compound	space group	case	method	result	experiment
Heusler MnCo2Ge	-	-1.5% biaxial strain in the (001) plane	DFT-r2SCAN	density of states within about 0.2 eV of the Fermi level 0.315 states/eV per atom; mean Fermi velocity 5.368 10⁵ m/s; spin polarisation near the Fermi level 81.72 %; largest spin moment on one atom 3.221 μB; orbital moment of the most magnetic element 0.012 μB; energy relative to the unstrained cell 4.659 meV/atom	unstrained MnCo2Ge (Fm-3m): ordered moment 3.61 μB (for Mn, spin moment, neutron scattering)
orthorhombic FeCoB2	Amm2	+3% biaxial strain in the (100) plane, other dimensions held	optB86b-vdW	density of states within about 0.2 eV of the Fermi level 0.678 states/eV per atom; mean Fermi velocity 2.015 10⁵ m/s; spin polarisation near the Fermi level -32.50 %; largest spin moment on one atom 1.036 μB	-